{"formula": "AgCu3Al3", "sg": "I4mm", "xc": "MACE-MPA-0 (machine-learned potential)", "remark": "without LO-TO splitting", "ω_max(Γ) [cm^-1]": 310}
{"formula": "TaRh", "sg": "Pmma", "xc": "PET-OMat-S (machine-learned potential)", "remark": "without LO-TO splitting", "ω_max(Γ) [cm^-1]": 189}
{"formula": "WTi2SiC4", "sg": "P3m1", "xc": "PET-OMat-S (machine-learned potential)", "remark": "without LO-TO splitting", "ω_max(Γ) [cm^-1]": 772}
{"formula": "Ga2Al4Sb3As3", "sg": "Cm", "xc": "MACE-MPA-0 (machine-learned potential)", "remark": "without LO-TO splitting", "ω_max(Γ) [cm^-1]": 325}
{"formula": "EuCu2Ga2", "sg": "P4/nmm", "xc": "HSE06", "remark": "without LO-TO splitting", "ω_max(Γ) [cm^-1]": 197}
{"formula": "MnPd3Ni4", "sg": "I4/mmm", "xc": "r2SCAN", "remark": "without LO-TO splitting", "ω_max(Γ) [cm^-1]": 259}
{"formula": "LaYLiAl", "sg": "P4mm", "xc": "PET-OMat-S (machine-learned potential)", "remark": "without LO-TO splitting", "ω_max(Γ) [cm^-1]": 290}
{"formula": "Zr6GaP2", "sg": "P-62m", "xc": "SevenNet-0 (machine-learned potential)", "remark": "without LO-TO splitting", "ω_max(Γ) [cm^-1]": 298}
{"formula": "Sr2Ni3Sb4", "sg": "P-4m2", "xc": "PBEsol", "remark": "without LO-TO splitting", "ω_max(Γ) [cm^-1]": 257}
{"formula": "Y3Pd2Al", "sg": "P4/mmm", "xc": "SevenNet-0 (machine-learned potential)", "remark": "without LO-TO splitting", "ω_max(Γ) [cm^-1]": 199}
{"formula": "CaLaAg2Pb2", "sg": "P-3m1", "xc": "PBEsol", "remark": "without LO-TO splitting", "ω_max(Γ) [cm^-1]": 184}
{"formula": "Hf3TiFe8", "sg": "R3m", "xc": "PET-OMat-S (machine-learned potential)", "remark": "without LO-TO splitting", "ω_max(Γ) [cm^-1]": 355}
{"formula": "ScNbZn4", "sg": "F-43m", "xc": "PET-OMat-S (machine-learned potential)", "remark": "without LO-TO splitting", "ω_max(Γ) [cm^-1]": 284}
{"formula": "La2Rh4PtBi3", "sg": "P-4m2", "xc": "PBEsol", "remark": "without LO-TO splitting", "ω_max(Γ) [cm^-1]": 213}
{"formula": "K4Zn4As2BiSb", "sg": "I4mm", "xc": "PET-MAD-S 1.6 (machine-learned potential)", "remark": "without LO-TO splitting", "ω_max(Γ) [cm^-1]": 193}
{"formula": "Ag2AsOF5", "sg": "Imm2", "xc": "SevenNet-l3i5 (machine-learned potential)", "remark": "without LO-TO splitting", "ω_max(Γ) [cm^-1]": 755}